Computed values

Ta4N5 (tantalum nitride) in I4/m, No. 87, K diffusing interstitially by r2SCAN meta-GGA -> q_Bader(K) at the transition state 0.60 e, local magnetic moment on K in the transition state 0 μB, V_rel (saddle point) 22.4 Å^3, minimum K-N distance at the transition state 2.30 Å, minimum K-Ta distance at the transition state 2.90 Å